{"formula": "[Cu(C3H4N2)(OH)(H2O)3]+ in aqueous media", "case": "square pyramidal, doublet, ligand bound by 1 ring N, protonated at ring N; ligand, in any protonation state: imidazole", "xc": "B3LYP-D4/C-PCM with 12 explicit outer waters", "mean length of the bonds between Cu and the ligand's endocyclic N [Å]": 1.994, "d_avg(Cu–OH) [Å]": 1.957, "average copper–water bond length [Å]": 2.148, "total number of HBs donated to the outer solvating waters": 7, "no. of H-bonds accepted from outer H₂O": 3}
{"formula": "dication [Cu(C3H3NS)(H2O)5]²⁺ in water", "case": "octahedral, doublet, ligand bound by 1 ring N; ligand, in any protonation state: thiazole", "xc": "B3LYP-D4/C-PCM with 12 explicit outer waters", "mean length of the bonds between Cu and the ligand's endocyclic N [Å]": 1.992, "average copper–water bond length [Å]": 2.199, "total number of HBs donated to the outer solvating waters": 10, "no. of H-bonds accepted from outer H₂O": 5}
{"formula": "aqueous [Cu(C6H4NO2)(H2O)]", "case": "T-shaped, singlet, ligand bound by 1 carboxyl O and 1 ring N; ligand, in any protonation state: picolinate", "xc": "B3LYP-D4/C-PCM with 12 explicit outer waters", "mean length of the bonds between Cu and the ligand's endocyclic N [Å]": 1.938, "average Cu–O bond distance for coordinated carboxy groups [Å]": 2.276, "average copper–water bond length [Å]": 1.933, "total number of HBs donated to the outer solvating waters": 2, "no. of H-bonds accepted from outer H₂O": 4}
{"formula": "dication [Cu(C3H4N2)(H2O)4]²⁺ in water", "case": "square pyramidal, doublet, ligand bound by 1 ring N, protonated at ring N; ligand, in any protonation state: imidazole", "xc": "B3LYP-D4/C-PCM with 12 explicit outer waters", "mean length of the bonds between Cu and the ligand's endocyclic N [Å]": 1.974, "average copper–water bond length [Å]": 2.096, "total number of HBs donated to the outer solvating waters": 9, "no. of H-bonds accepted from outer H₂O": 2}
{"formula": "[Cu(C3H4N2)(H2O)3]+ in aqueous media", "case": "roughly seesaw, singlet, ligand bound by 1 ring N, protonated at ring N; ligand, in any protonation state: pyrazole", "xc": "B3LYP-D4/C-PCM with 12 explicit outer waters", "mean length of the bonds between Cu and the ligand's endocyclic N [Å]": 1.969, "average copper–water bond length [Å]": 2.190, "total number of HBs donated to the outer solvating waters": 7, "no. of H-bonds accepted from outer H₂O": 3}
{"formula": "[Cu(C3H3N2)2]⁻ in aqueous solution", "case": "linear, singlet, ligand bound by 2 ring N; ligand, in any protonation state: pyrazole", "xc": "B3LYP-D4/C-PCM with 12 explicit outer waters", "mean length of the bonds between Cu and the ligand's endocyclic N [Å]": 1.881, "total number of HBs donated to the outer solvating waters": 0.00, "no. of H-bonds accepted from outer H₂O": 6}